DFT results

According to DFT (PBEsol), an Ag cluster with 5 atoms on θ-TaN(0001), the next N sites being fully occupied by NH (lowest flat-lying form) (remark: an idealized termination) has a min. d(Ag–Ag), intracluster of 2.63 angstrom, a nearest-neighbor distance to a surface H atom of 2.58 angstrom, a total Bader charge of the cluster of -0.21 e, a cluster-projected net spin moment, Hirshfeld scheme of 0.0 Bohr magnetons and a cluster–support adhesion energy, E_adh (gas-phase cluster fixed in the adsorbed geometry as reference, positive for binding) of 0.87 eV. At the r²SCAN+rVV10 level, Ag3 cluster on Ag(111) (lowest flat-lying form) shows a min. d(Ag–Ag), intracluster of 2.81 angstrom, a nearest-neighbor distance to a surface Ag atom of 2.76 angstrom, a total Bader charge of the cluster of 0.02 e, a cluster-projected net spin moment, Hirshfeld scheme of 0.0 Bohr magnetons and a cluster–support adhesion energy, E_adh (gas-phase cluster fixed in the adsorbed geometry as reference, positive for binding) of 4.96 eV. At the r²SCAN+rVV10 level, Ag_5 on monolayer h-BN (lowest heaped or upright form) shows a min. d(Ag–Ag), intracluster of 2.59 angstrom, a nearest-neighbor distance to a surface N atom of 2.37 angstrom, a total Bader charge of the cluster of 0.00 e, a cluster-projected net spin moment, Hirshfeld scheme of 1.0 Bohr magnetons and a cluster–support adhesion energy, E_adh (gas-phase cluster fixed in the adsorbed geometry as reference, positive for binding) of 1.09 eV. According to r²SCAN+rVV10, a supported Ag_6 cluster on bare α-Al2O3(0001) (lowest heaped or upright form) has a min. d(Ag–Ag), intracluster of 2.65 angstrom, a nearest-neighbor distance to a surface O atom of 2.28 angstrom, a total Bader charge of the cluster of 0.04 e, a cluster-projected net spin moment, Hirshfeld scheme of 0.0 Bohr magnetons and a cluster–support adhesion energy, E_adh (gas-phase cluster fixed in the adsorbed geometry as reference, positive for binding) of 4.34 eV. At the r²SCAN+rVV10 level, Ag3 cluster adsorbed on monolayer WSe2 (lowest heaped or upright form) shows a min. d(Ag–Ag), intracluster of 2.60 angstrom, a nearest-neighbor distance to a surface Se atom of 2.62 angstrom, a total Bader charge of the cluster of 0.28 e, a cluster-projected net spin moment, Hirshfeld scheme of 0.4 Bohr magnetons and a cluster–support adhesion energy, E_adh (gas-phase cluster fixed in the adsorbed geometry as reference, positive for binding) of 1.53 eV. According to r²SCAN+rVV10, a 2-atom Ag cluster on the bare, p(2×2)-reconstructed Ge(100) surface with buckled dimers (lowest flat-lying form) has a min. d(Ag–Ag), intracluster of 2.74 angstrom, a nearest-neighbor distance to a surface Ge atom of 2.57 angstrom, a total Bader charge of the cluster of 0.15 e, a cluster-projected net spin moment, Hirshfeld scheme of 0.0 Bohr magnetons and a cluster–support adhesion energy, E_adh (gas-phase cluster fixed in the adsorbed geometry as reference, positive for binding) of 3.44 eV. At the r²SCAN+rVV10 level, 3-atom silver nucleus on α-cristobalite SiO2(101) bearing 4.9 single (non-geminal) silanols per nm² (lowest flat-lying form) (remark: may include a change of the surface itself) shows a min. d(Ag–Ag), intracluster of 2.57 angstrom, a nearest-neighbor distance to a surface O atom of 2.34 angstrom, a total Bader charge of the cluster of 0.08 e, a cluster-projected net spin moment, Hirshfeld scheme of 0.7 Bohr magnetons and a cluster–support adhesion energy, E_adh (gas-phase cluster fixed in the adsorbed geometry as reference, positive for binding) of 1.19 eV. According to r²SCAN+rVV10, a 6-atom Ag cluster on bare GaN(10-10) (lowest flat-lying form) has a min. d(Ag–Ag), intracluster of 2.72 angstrom, a nearest-neighbor distance to a surface N atom of 2.20 angstrom, a total Bader charge of the cluster of 0.41 e, a cluster-projected net spin moment, Hirshfeld scheme of 0.9 Bohr magnetons and a cluster–support adhesion energy, E_adh (gas-phase cluster fixed in the adsorbed geometry as reference, positive for binding) of 5.47 eV.